{"formula": "ordered Mg0.25Cd0.75S0.5Se0.5", "sg": "P3m1", "xc": "r2SCAN", "lowest optical phonon at the zone centre (negative if imaginary) [cm⁻¹]": 28.96}
{"formula": "TaNbS3Se", "sg": "P3m1", "case": "+1.6% biaxial strain in the (0001) plane", "xc": "PBEsol", "density of states within about 0.2 eV of the Fermi level [states/eV per atom]": 0.851}
{"formula": "gold indium antimonide AuIn2Sb2", "sg": "P-3m1", "xc": "PBEsol", "remark": "doubtful: it includes the strain energy of another functional's geometry", "energy of formation [eV/atom]": 0.13}
{"formula": "Sr2HfSnO6", "sg": "I4/m", "xc": "PBEsol", "remark": "doubtful: it includes the strain energy of another functional's geometry", "energy of formation [eV/atom]": -2.93}